| Compound | Space group | Case | Method | Remark | Result |
|---|---|---|---|---|---|
| gas-phase reaction WCl5 + Si(OH)(CH3)(OSiH3)2 → W(OSi(CH3)(OSiH3)2)Cl4 + HCl | - | second reactant: a molecular model of a silanol beside a methyl; surface modeled: a low-k organosilicate | r2SCAN-D4//ωB97X-D3(BJ) | not checked against measurements; strong spin-orbit coupling is left out | enthalpic barrier at 298 K from infinitely separated reactants along the doublet reaction path -27.0 kJ/mol |
| the gas-phase protolysis Mo(CH2CHCH2)Cp(CO)2 + N2H4 → Mo(CH2CHCH2)(NH2NH)(CO)2 + CpH | - | - | transition-state theory with Eckart tunneling on ωB97M-V//ωB97X-D3(BJ) | this method missed its lab check on rates | decadic logarithm of the reaction rate constant in cm³ per molecule per second at 100 °C in the high-pressure limit -35.8; decadic logarithm of the reaction rate constant in cm³ per molecule per second at 200 °C in the high-pressure limit -31.4; decadic logarithm of the reaction rate constant in cm³ per molecule per second at 300 °C in the high-pressure limit -28.5; decadic logarithm of the reaction rate constant in cm³ per molecule per second at 400 °C in the high-pressure limit -26.4 |
| BN | F-43m | Si on B's site next to a vacancy of N, charge -2, atom: B with 3 N at 1.57 to 1.62 Å and 1 Si at 1.94 Å, 1.9 Å from the defect | PBEsol ΔSCF on r2SCAN geometries | such values missed their lab check, which had only other elements | B 1s core-level shift (CLS) referenced to the ideal bulk crystal -3.57 eV |
| gas-phase reaction e + Ga(O2CH) → Ga⁺ + O2CH + 2e | - | - | B2GP-PLYP-D3(BJ)//ωB97X-D3(BJ) | not checked against measurements | thermochemical threshold Eth(0 K) 10.90 eV |
| β-Si3N4(0001), bare | - | reaction HfCl4 → HfCl3* + Cl* (dissociative adsorption), in-plane supercell area 1.50 nm² | r2SCAN+rVV10 | not checked against measurements | product energy referenced to the separated reactants, at the energetically preferred site found -6.21 eV |
| gaseous Si(OtBu)⁻ | - | triplet, anion of: (tert-butoxo)silicon | ωB97X-D3(BJ) | - | E_ZPE 3.411 eV |
| vacancy-compensated Mg-doped Pca2₁ HfO2, Mg on 9.38% of cation sites and vacancies on 4.69% of O sites | - | zero pressure, one Hf29Mg3O61 SQS | r2SCAN+rVV10 | not checked against measurements | a-axis length 5.187 Å; b-axis lattice constant 5.020 Å; c-axis lattice parameter 5.050 Å |
| N2* dissociation to 2 N* on Ir(211) | - | - | optB88-vdW//rev-vdW-DF2 | the same calculation in rev-vdW-DF2 missed its lab check; a much lower path may exist | activation energy from the adsorbed reactant 1.63 eV; transition-state energy relative to the gas-phase reactant 0.67 eV |
| reaction Co(cyclo[CCHCHCHCH])* → Co* + cyclo[CCHCHCHCH]* on Co/Si-terminated CoSi(100) precovered with 15.4 Si per nm² | - | slab cell with a surface area of 1.17 nm² | optB88-vdW//rev-vdW-DF2 | this method puts whole depositions too far uphill; the surface itself rearranges; the layer rearranges into a higher form than its reference, and a lower one may exist | ΔrE for separately adsorbed species -0.51 eV |
| an adlayer of atomic N on Si-terminated TiSi(210) (axes b < c < a) | - | 0.97 nm² cell | r2SCAN+rVV10//rev-vdW-DF2 | not checked against measurements; the surface itself rearranges; the thin slab's top layer has slid | ΔEf per adsorbate at 14.4 nm^-2 vs. N2(g), mean -1.09 eV |
| reaction Mo(acac)3(g) + 18 N2O(g) → Mo(s) + 9 CO2(g) + 6 CO(g) + 21/2 H2(g) + 18 N2(g) | - | acac: acetylacetonate | ωB97M(2) with measured sublimation enthalpies | the same calculation in ωB97M-V missed its lab check | reaction enthalpy at 298 K -46.26 eV |
| polar Pca2₁ phase of ZrO2 with 3.12 cat.% La and 3.12 cat.% Nb | - | unstressed, a single quasi-random Zr30LaNbO64 supercell, uniform P reversal in which polar and spacer layers trade places | DFT (r2SCAN) | not checked against measurements | energy difference between the reversed and initial states at fixed dopant positions 0.6 meV per formula unit; Ps = ΔP/2 along the c axis 50.3 μC cm⁻² |
| the gas-phase reaction SnH2(OH2) → SnH2 + H2O | - | - | a collision-limit estimate on ωB97M(2)//PBE0-D3(BJ) | not checked against measurements | common logarithm of an upper bound on the high-pressure-limit rate constant in s⁻¹ at 200 °C 10.6; common logarithm of an upper bound on the high-pressure-limit rate constant in s⁻¹ at 300 °C 11.5; common logarithm of an upper bound on the high-pressure-limit rate constant in s⁻¹ at 400 °C 12.1 |
| WSi2 | - | ledge along [1-10] on the (110)-oriented surface, C11b structure, unreconstructed, one layer high, from the vicinal (2 2 -1) surface with terraces 15.6 Å wide, third lowest-energy edge termination in PBEsol at midway chemical potentials, whose least coordinated atom is W with 5 neighbours, with 1 fewer Si atom per period than the crystal and its terraces would have | LDA on rescaled PBEsol geometries | the same calculation in r2SCAN+rVV10 missed its lab check; the unreconstructed terrace may be unstable against steps | step formation energy per period at chemical potentials midway between the elemental limits 1885 meV; step energy per unit length at chemical potentials midway between the pure-element limits 417.4 meV/Å; formation energy per step period at the chemical potential of elemental tungsten 1561 meV; formation energy per step period at the chemical potential of elemental silicon 2209 meV |
| Bi-doped Ge (Fd-3m, 2.0×10²⁰ cm⁻³, 0.463 at.% substitutional Bi) | - | periodic neutral impurities, r2SCAN lattice of the undoped host, spin-orbit coupling neglected, conduction band minimum taken at the L point | DFT (r2SCAN) | not checked against measurements; the sampled k-points may miss some valleys | height of the Fermi level above the conduction band bottom in the undoped crystal with the same free-electron density and a uniform neutralising background 0.211 eV |
| reaction Ni(CH3N(CH3)CH2C(CH3)O)(dmap)* → Ni(dmap)* + CH3N(CH3)CH2C(CH3)O* on Al/Ni-terminated NiAl(110) | - | dmap: 1-dimethylamino-2-propoxide | r2SCAN+rVV10//rev-vdW-DF2 | the same calculation in rev-vdW-DF2 missed its lab check; close to its periodic image, so may depend on the cell's size; no saddle was found on the path | maximum energy along the proposed reaction path, relative to the adsorbed reactant 0.18 eV |